1. single H₂O (molecular or dissociated into 2 OH) in a-GaZnO (Ga:Zn = 2:1), Fermi level at the conduction band minimum, versus a gas-phase water molecule: HSE (remark: a learned potential made the glass; not checked against measurements, and a related check on crystals missed; without dispersion) standard deviation over near-void sites of the q = 0 formation energy, incorporated as two hydroxyl groups 0.38 eV, standard deviation over sites beside voids of the formation energy, charge 0, intact molecule 0.12 eV